DFT results

Within r2SCAN, a (101̄0) slab of InLa₃Ru (roughly 13 angstroms thick, using the ordered phase's crystallographic axes, outermost lanthanum atoms replaced by yttrium) is found to have a density of electronic states g(E) within roughly 0.2 eV on either side of the Fermi level of 0.727 states/eV per atom.
a SSc₄Te₅(100) slab [C2/m] (8.4 Å thin film) was studied in PBEsol, where its density of electronic states g(E) within roughly 0.2 eV on either side of the Fermi level equals 0.234 states/eV per atom.
a GaLaNi₂(112̄0) slab [R3̄m] (12.4 Å thin film) was studied in HSE06, where its density of electronic states g(E) within roughly 0.2 eV on either side of the Fermi level equals 0.514 states/eV per atom.
Within HSE06, a Pt₄Sn(110) slab [I4/m] (8.9 Å thin film) is found to have a density of electronic states g(E) within roughly 0.2 eV on either side of the Fermi level of 0.501 states/eV per atom.
Within WC, a BaCa₂Mg(110) slab [P4/mmm] (11.1 Å thin film) is found to have a density of electronic states g(E) within roughly 0.2 eV on either side of the Fermi level of 1.417 states/eV per atom.
Within HISS, an Al₃CoRu₂(100) slab [P4/nmm] (6.2 Å thin film) is found to have a density of electronic states g(E) within roughly 0.2 eV on either side of the Fermi level of 0.259 states/eV per atom, a spin polarisation in the vicinity of the Fermi level of 24.18 % and a maximum site-projected spin moment of 1.783 μB.
an IrLa₂(101̄0) slab [P3̄m1] (7.3 Å thin film) was studied in r2SCAN+SOC, where its density of electronic states g(E) within roughly 0.2 eV on either side of the Fermi level equals 1.215 states/eV per atom.
Within PBEsol, the (001) surface of Hf2NiC [Cmcm] (8.4 Å film) is found to have a density of electronic states g(E) within roughly 0.2 eV on either side of the Fermi level of 0.728 states/eV per atom.